Computed values

an unsupported (001) nanosheet comprising 2 cationic layers of orthorhombic Pca21-HfO2 (polar axis c, 1×2 cell, with 1 × (O²⁻ added on the positive face and O²⁻ taken off on the negative face) per 52 Å² cell, faces named by its polarization as cut) was studied in r²SCAN+rVV10 (remark: not checked against measurements; the film left that phase as it relaxed, and what it became depends on the search), where its avg. O bond length (O CN = 2, positive polar face) equals 1.96 Å, its mean Bader charge of 2-coordinate oxygen at the positively polarised face equals -1.22 e, its avg. O bond length (O CN = 3, positive polar face) equals 2.11 Å, its mean Bader charge of 3-coordinate oxygen at the positively polarised face equals -1.35 e, its avg. O bond length (O CN = 4, positive polar face) equals 2.22 Å and its mean Bader charge of 4-coordinate oxygen at the positively polarised face equals -1.35 e. Within DFT (r2SCAN), 1/3[-12-10](10-10) slip in ZnS (zinc sulphide) (space group P63mc) (between atomic planes 1.10 Å apart, between its closer planes) (remark: not checked against measurements) is found to have a γ_us (normal and lateral relaxation) of 1083 mJ/m² and a normalised shear displacement at the peak of the γ-line, relaxed laterally and along the normal of 0.5. A Zn atom (neighbours O at 1.93, 2.03 and 2.05 Å; H at 1.69 Å; nearest metal Zn at 3.06 Å; 1.69 Å from the defect) at interstitial H (charge -1; as H on metal; nearest metals Zn at 1.7 Å, Zn at 1.8 Å, In at 3.1 Å, In at 3.4 Å and Zn at 3.7 Å) in low-density a-InGaZnO4 model with ρ = 5.24 g·cm⁻³ was studied in LAK ΔSCF on r²SCAN geometries (remark: not checked against measurements; a learned potential made the glass; the structure isn't a minimum in HSE06; usually not the lowest form at this charge; includes a lasting rearrangement of the glass; without the cell's charged background, about 0.2 eV higher per unit of positive charge), where its Zn 2p core-level binding energy shift relative to the Zn average in the defect-free film equals 0.40 eV. gaseous Zn(CF3)2 (name: bis(trifluoromethyl)zinc) was studied in ωB97M-V without VV10//ωB97X-D3(BJ), where its μ_tot equals 0.01 D. The reaction [C4H9S]* + MoCl5 → Cl* + [C4H9S]MoCl4 at a full inhibitor layer of butanethiol (bound by BuSH + OH* → C4H9S* + H2O; 3.0 per nm²) on hydroxylated m-ZrO2(-111) surface (4.5 bridging OH/nm²) (1.33 nm² cell) was studied in rev-vdW-DF2//r²SCAN+rVV10 (remark: not checked against measurements), where its net reaction energy with reactants and products at infinite separation equals -0.33 eV. Mn on Ga's site next to interstitial H in wurtzite GaN (space group P63mc) (charge +1, Cs symmetry, local vibrational mode: the 4th highest of 4, mostly of atoms other than the defect's H, in a phonon gap) was studied in DFT (r2SCAN) (remark: its lab check passed, but had no case like this), where its mode frequency (harmonic) equals 478 1/cm, its harmonic frequency with the defect's H replaced by D equals 453 1/cm and its ν̃_harm (¹⁴N → ¹⁵N at an N 1.02 Å from the defect H) equals 468 1/cm. Within scalar-relativistic CCSD(T), an isolated pair of neutral Na and Xe atoms (lowest electronic state found, relative to the separate atoms) (remark: not checked against measurements) is found to have a V(r = 0.2 Å) of 10465.3 eV, a V(r = 0.25 Å) of 6458.1 eV, a V(r = 0.3 Å) of 4300.1 eV, a V(r = 0.4 Å) of 2132.3 eV, a V(r = 0.45 Å) of 1544.3 eV and a V(r = 0.5 Å) of 1146.6 eV. Within ωB97M-V//ωB97X-D3(BJ), gaseous SnCl3(py) (name: trichloro(pyridine)tin) (remark: not checked against measurements) is found to have an adiabatic IP of 6.38 eV.